formula  symmetry  case  theory  remark  result
3C-SiC  F-43m  Al on Si's site, net spin 1 μB at charge 0 and 0 μB at charge -1  HSE  such energies were too low in their lab check  classical (Franck-Condon) emission energy for radiative electron capture at charge 0 1.74 eV; vertical photoionisation energy for hole release from charge state 0 0.49 eV
ZrO2(-111) (monoclinic, hydroxylated, bridging OH at 4.5 nm⁻²)  -  F atom (bonded to H, and to Zr of the surface; donating an H bond to O) of intact adsorbed HF, 0.75 nm⁻² coverage  r2SCAN on r2SCAN+rVV10 geometries  at best metastable, as a reacted form is lower  ground-state partial charge on F from Bader analysis -0.79 e; Bader charge of F with the core hole (hole charge included) -0.01 e; adsorbate Bader electron gain in the core-hole state (overstates charge transfer) 0.22
solid Zr(C5H5)2(CH6B)Cl (CH6B has SMILES [BH3-]C)  -  crystalline molecular solid, P21/c symmetry, primitive-cell Z = 8  r2SCAN+rVV10//rev-vdW-DF2  the same calculation in rev-vdW-DF2 missed its lab check on differences between like compounds  E_sub (no ZPE or thermal corrections) 119.3 kJ/mol; approximate solid-to-gas enthalpy change at 298 K (static energy change − 2RT) 114.3 kJ/mol
oxygen vacancy (V_O) in amorphous indium antimony oxide with In:Sb = 5:1  -  10 sites able to capture electrons sampled, EF − E_CBM = 0  HISS  a learned potential made the glass; not checked against measurements  fraction of sites with thermodynamically stable charge state 0 50 %; fraction of sites with thermodynamically stable charge state +2 50 %
TS1 for aqueous H2O2 oxidation of the Si-Si bond in the silicon cluster Si(SiH3)(OH)2-SiH3  -  4 further explicit waters, etchant at 1 mol/L, multistep oxidation; at this point: Si-O forms and H transfer  B3LYP-D4/C-PCM  -  Si–Si_LG distance (LG: leaving group) 2.364 angstrom; imaginary frequency magnitude 460 1/cm; d(Si–O) of the forming bond 1.989 angstrom; angle between the forming bond and the leaving-group bond 85 degrees
m-hafnium dioxide  -  nearest-neighbor Si_Hf–Zr_Hf pair, C1-symmetric defect with net charge -1  RPBE at r2SCAN's lattice  -  average Si–O bond length over 3 bonds to the defect Si 1.705 angstrom
reaction CH3* → CH2* + H* on Si-terminated IrSi(011) (axes b < a < c) precovered with 8.9 CH3 per nm²  -  surface cell area 1.57 nm²  harmonic transition-state theory on rev-vdW-DF2  this method missed its lab check on clean surfaces' barriers; the layer has a lower arrangement that the search missed  log10 k_fwd (s⁻¹) at 200 °C 9.3; log10 k_fwd (s⁻¹) at 300 °C 9.9; log10 k_fwd (s⁻¹) at 400 °C 10.4; common logarithm of the rate constant of the back reaction in s⁻¹ per site, at 300 °C and unit coverages 4.4
Mg at the Σ11 (113)[1-10] symmetric tilt grain boundary in fcc Rh  -  1.19 solute atoms per nm²  RPBE  the same calculation in r2SCAN missed its lab check  energy change on moving the solute from its most stable bulk Rh site to the most stable segregation site (negative if bound) -0.21 eV
SiH2I2 adsorbate on a Sc/Si-terminated ScSi(010) slab (bulk axes c < a < b)  -  -  rev-vdW-DF2  an adsorbate has partly split; some starts fell apart, so it may be short-lived  shortest interfacial I–Sc bond, adsorbate I to surface Sc 2.84 angstrom; shortest interfacial Si–Sc bond, adsorbate Si to surface Sc 2.98 angstrom; shortest interfacial H–Sc bond, adsorbate H to surface Sc 2.14 angstrom; d_max(I-Si) within the adsorbate 2.99 angstrom; r(Si–H) within the adsorbate 1.59 angstrom
bare β-Mo2N(001)  -  etch step NF3(g) → 3 F (each on 1 Mo) + N (on 5 Mo) (NF3 breaking its N-F bond), 1.44 nm² cell  rev-vdW-DF2//r2SCAN+rVV10  not checked against measurements; its electronic state is in doubt; r2SCAN+rVV10's magnetism here may be an artefact; the surface is metastable, as it has a lower form  energy of reaction, separated reactants to product -10.88 eV
clean Ru(0001) surface  -  band of the Cu-O stretch of O bonded to C and Cu (mixed with the skeletal bend at C bonded to two C and O; one mode per cell) at the reacting site after the step Cu(acac)2 → Cu(acac)* + acac*, cell area 1.0 nm²  r2SCAN+rVV10  not checked against measurements; the product may have lower forms  IIR per cell (E ⊥ surface) 0.7 km/mol
zinc-blende CdTe  F-43m  Ru on Cd's site, net spin 0 μB at charge +2 and 1 μB at charge +1  r²SCAN  such values missed their lab check  Franck–Condon relaxation energy in charge state +2 after a vertical transition from charge state +1 0.21 eV; HR factor, q = +2, starting at the q = +1 geometry 25; 1D effective phonon energy ħΩ, charge +2, +2/+1 CCD 8 meV; Franck–Condon relaxation energy in charge state +1 after a vertical transition from charge state +2 0.22 eV; HR factor, q = +1, starting at the q = +2 geometry 25; 1D effective phonon energy ħΩ, charge +1, +2/+1 CCD 8 meV
amorphous indium gallium oxide with an atomic In:Ga ratio of 1:1  -  random O atom, without defects  LAK with a full core hole on r2SCAN geometries  such values missed their lab check; a learned potential made the glass  center of gravity of the O K-edge absorption from 528 to 548 eV (mean of the 3 sites coordinated to 4 In, 1 eV broadening, energy scale calibrated to the measured ZnO peak) 538.04 eV; site-averaged O K-edge NEXAFS centroid for the 17 atoms with a first coordination shell of 1 In and 2 Ga (528–548 eV window, 1 eV broadening, calibrated to the experimental peak position of ZnO) 538.70 eV
Co(NO)* → Co* + NO* on the Co/Si-terminated CoSi2(110) surface  -  -  harmonic transition-state theory on rev-vdW-DF2  this method missed its lab check on barriers  log10 k_fwd (s⁻¹) at 200 °C 9.8; log10 k_fwd (s⁻¹) at 300 °C 10.5; log10 k_fwd (s⁻¹) at 400 °C 11.0; common logarithm of the rate constant of the back reaction in s⁻¹ per site, at 300 °C and unit coverages 5.4
gaseous SbCl2(NMe2)  -  name: dichloro(dimethylamido)antimony  G0W0@ωB97X-D3(BJ)//ωB97X-D3(BJ)  -  binding energy of occupied level 1 counted down from the HOMO, degenerate levels counted once 9.2 eV
an O vacancy with added 2 F near the interface of Al-doped HfO2/SiO2 on Si(001)  -  0.5 Å into the amorphous SiO2 from interface 2, the first interface of SiO2 with HfO2  HSE  one site in one model  net spin magnetic moment in charge state 0 0.00 μ_B
Ir(111), with a quarter layer of O in fcc hollows (2×2)  -  Si atom (bonded to 2 C and 2 Cl) of intact adsorbed SiMe2Cl2, coverage 0.98 per nm²  r2SCAN on r2SCAN+rVV10 geometries  at best metastable, as a reacted form is lower  ground-state partial charge on Si from Bader analysis 2.79 e; Bader charge of Si with the core hole (hole charge included) 1.85 e; adsorbate Bader electron gain in the core-hole state (overstates charge transfer) 0.45
polar o-phase (Pca21) ZrO2 (001) film with 6 layers of metal ions and vacuum on both sides  -  polar axis along c, 1×2 supercell (53 Å²) with 2 OH⁻ adsorbed on the positive surface and 2 H⁺ on the negative surface, 2 Sc substituting for Zr and 1 oxygen vacancy, dopants in the outermost cation layer of the positive polar surface  r2SCAN on r2SCAN+rVV10 geometries  the same calculation in r2SCAN+rVV10 missed its lab check; includes a lasting rearrangement of the host; the doped film is only metastable with the dopants in the middle; includes a lasting rearrangement of the host with the dopants in the middle; includes a rearrangement of a face with the dopants in the middle  segregation energy from the film center, negative if favorable -0.126 eV per Sc
protonolysis reaction WBr5 + (CH3)2NNH2 → W(CH3N(CH3)NH)Br4 + HBr in the gas phase  -  -  PW6B95-D3(BJ)//ωB97X-D3(BJ)  the same calculation in ωB97M-V missed its lab check on transition metals' reaction enthalpies; strong spin-orbit coupling is left out  enthalpy of reaction at 298 K -56.0 kJ/mol
MoCl5/CH3-covered tetragonal MoSi2(112) (Si-terminated, 6.5 CH3/nm²)  -  surface cell area 1.24 nm²  optB88-vdW//rev-vdW-DF2  the same calculation in rev-vdW-DF2 missed its lab check on clean surfaces; the surface itself rearranges; includes a transfer of charge that depends on the cell, and is probably overstated; it may split as it lands; the layer has a lower arrangement that the search missed; may include a further rebuilding of the surface  chemisorption or physisorption energy (negative if bound) -1.44 eV
TiB2  P6/mmm  interstitial Be  optB86b-vdW on r2SCAN geometries  not checked against measurements; may not be converged with the cell's size; it pushes an atom of B off its site  Be defect formation energy (reference: elemental bulk Be) 5.94 eV
α-quartz germanium oxide  P3121, trigonal  nearest-neighbor Y_Ge–v_O pair, defect charge of +1  r²SCAN  -  Bader partial charge q on one germanium atom lying 3.5 Å from the defect center 2.52 e; O Bader charge (mean of 2 atoms, 3.7 Å from defect centre) -1.28 e; Bader partial charge q on one germanium atom lying 3.7 Å from the defect center 2.51 e; Bader partial charge q on one oxygen atom lying 3.8 Å from the defect center -1.28 e; Bader partial charge q on one oxygen atom lying 4.0 Å from the defect center -1.28 e; Bader partial charge q on one oxygen atom lying 4.7 Å from the defect center -1.26 e
Si-O hydrolysis of Si(OH)3-OAl(OH)2(H2O)(aq) by H2O (Al silicate cluster)  -  associative reaction in pure water with 3 more waters included explicitly  ωB97M-V/SMD//B3LYP-D4  this method missed its lab check; includes the metal's uptake of water; the metal may hold too few waters; forms with a further bridge, which can be much lower, were left out  Gibbs free energy of the product complex relative to the separated reactants at 25 °C 1.7 kJ/mol
In-Ga-Zn oxide (amorphous, 1:2:1 metal atomic ratio)  -  Ga atom (bonded to 5 O; 3.19 Å from the defect) at interstitial H (charge -1; as H on metal; nearest metals Ga at 1.5 Å, Zn at 2.3 Å, Ga at 3.1 Å, Ga at 3.2 Å and Ga at 3.2 Å)  r²SCAN  not checked against measurements; a learned potential made the glass; usually not the lowest form at this charge; without the cell's charged background, about 0.2 eV higher per unit of positive charge; with the core hole its sign may differ  Ga 1s binding energy shift without final-state effects, relative to the Ga average in the defect-free film 0.10 eV; initial-state Ga 1s core-level shift (CLS) from the same atom's binding energy in the pristine structure 0.28 eV